First-principles data

Au₂N₂C₂SO (Pm, #6) by rVV10 → mean electron mass 0.84 m_e
BaCa₈P₆ (R3̄, #148) by DFT-PBEsol → mean electron mass 0.73 m_e
HfPt2S4Se2 (P-3m1) by rVV10 → mean electron mass 0.63 m_e
Cs₃Ga₃Sb₂AsH₃ (R3, #146) by DFT-r2SCAN → mean electron mass 0.09 m_e
TlMgScI₂Br₄ (C2, #5) by DFT (LDA) (remark: doubtful: it relaxed to a cell whose proportions differ from the given one's by over 8%) → mean electron mass 1.81 m_e
Cd3Al2GaSb3Te3 (Cm) by DFT-r2SCAN → mean electron mass 0.08 m_e
CsRb₃Ca₄As₂Sb₂ (I4mm, #107) by DFT (LDA) → mean electron mass 0.24 m_e
NaLiSrSiO₄ (I4̄, #82) by DFT-r2SCAN → mean electron mass 0.45 m_e
LiZrPdIn (F-43m) by TASK → mean electron mass 0.84 m_e
Lu₃InGaN₅ (Imm2, #44) by DFT-PBEsol → mean electron mass 0.56 m_e
LaZrBiO₆ (P312, #149) by DFT-r2SCAN → mean electron mass 0.63 m_e
La₂SeSHF (P6̄m2, #187), 2:2 superlattice by DFT-PBEsol → mean electron mass 0.40 m_e
LaY5Sc2O12 (P1) by DFT (LDA) → mean electron mass 0.57 m_e
MgCd₃Se₃S (R3m, #160) by DFT-PBEsol → mean electron mass 0.11 m_e
RbNa₂As (Fm3̄m, #225) by DFT-r2SCAN → mean electron mass 0.12 m_e
GaY4N5 (Imm2) by DFT-r2SCAN → mean electron mass 0.33 m_e
BeOsGe (I4mm, #107) by DFT-HSE06 → mean electron mass 0.45 m_e
CsRbNaIrCl₆ (F4̄3m, #216) by DFT-r2SCAN → mean electron mass 0.70 m_e
AgPN₂ (I4̄2d, #122) by DFT-PBEsol → mean electron mass 0.46 m_e
GeCd₂Zn₃O₆ (R3, #146) by DFT-HSE06 → mean electron mass 1.92 m_e
SrInGaSe₄ (I222, #23) by DFT-r2SCAN (remark: doubtful) → mean electron mass 0.37 m_e
YTl₂BiSeS₃ (Pm, #6) by DFT-r2SCAN → mean electron mass 0.27 m_e
Cd3Mg3S2Se4 (P-3m1) by DFT (LDA) (remark: doubtful: the gap is so narrow that the bands may be inverted) → mean electron mass 0.25 m_e
Mg2VN3 (C2/c) by rev-vdW-DF2 → mean electron mass 1.01 m_e